Calculated properties

We ran r2SCAN on PBEsol geometries on the amorphous phase of Ru24Ta36C40 (melt-quenched) (remark: some light atoms bonded to each other; one sample is partly crystalline; a learned potential made the glass) and found that its approximate fraction of the projected DOS at the Fermi energy on Ru atoms is 49 %, its approximate fraction of the projected DOS at the Fermi energy on Ta atoms is 43 % and its approximate fraction of the projected DOS at the Fermi energy on C atoms is 8 %. When a random distribution of Mo on the Cu sublattice of copper (#225) (2.9 per 100 lattice sites, begun with parallel moments) is calculated with PBEsol (remark: relaxed without spin), the approximate relative contribution of copper to the PDOS at E_F is 82 % and the approximate relative contribution of molybdenum to the PDOS at E_F is 18 %. When the amorphous phase of Ru30Si45N25 (melt-quenched) is calculated with r2SCAN on PBEsol geometries (remark: a learned potential made the glass), the approximate fraction of the projected DOS at the Fermi energy on Ru atoms is 87 %, the approximate fraction of the projected DOS at the Fermi energy on Si atoms is 8 % and the approximate fraction of the projected DOS at the Fermi energy on N atoms is 5 %. We ran r2SCAN on PBEsol geometries on a random distribution of Rh on the W sublattice of tungsten (#229) (3.0 per 100 lattice sites) and found that its approximate relative contribution of tungsten to the PDOS at E_F is 90 % and its approximate relative contribution of rhodium to the PDOS at E_F is 10 %. When randomly placed Sn atoms on Ir sites in Ir (Fm-3m) (12.0 per 100 lattice sites) is calculated with r2SCAN on PBEsol geometries, the approximate relative contribution of iridium to the PDOS at E_F is 98 % and the approximate relative contribution of tin to the PDOS at E_F is 2 %. We ran r2SCAN on PBEsol geometries on amorphous Ru30W45N25 (melt-quenched) (remark: a learned potential made the glass) and found that its approximate fraction of the projected DOS at the Fermi energy on Ru atoms is 46 %, its approximate fraction of the projected DOS at the Fermi energy on W atoms is 50 % and its approximate fraction of the projected DOS at the Fermi energy on N atoms is 4 %. We ran r2SCAN on PBEsol geometries on amorphous Rh35Ti65 (melt-quenched) (remark: a learned potential made the glass) and found that its approximate fraction of the projected DOS at the Fermi energy on Rh atoms is 23 % and its approximate fraction of the projected DOS at the Fermi energy on Ti atoms is 77 %. When a random distribution of Ga on the Ru sublattice of ruthenium (#194) (3.1 per 100 lattice sites) is calculated with r2SCAN on PBEsol geometries, the approximate relative contribution of ruthenium to the PDOS at E_F is 99 % and the approximate relative contribution of gallium to the PDOS at E_F is 1 %. We ran r2SCAN on PBEsol geometries on a random distribution of S on the Rh sublattice of rhodium (#225) (12.0 per 100 lattice sites) (remark: many defects may have changed form on relaxing; not fully relaxed) and found that its approximate relative contribution of rhodium to the PDOS at E_F is 98 % and its approximate relative contribution of sulfur to the PDOS at E_F is 2 %.